Compound	Space group	Case	Functional	Remark	Result	observed
Y2Sc2InN5	R-3m	Se_N center (next to 6 Sc), 20% Se	DFT (r2SCAN)	-	calculated largest gap near E_F 0.649 eV; calculated ε(lowest unoccupied) − ε(highest occupied) 0.000 eV	-
3R-molybdenum ditelluride	-	atomically thin sheet, 2 layers	PW91	doubtful	ionization potential 4.8 eV	MoTe2 (P63/mmc): ionisation energy 4.9 eV ((0001) face, photoemission)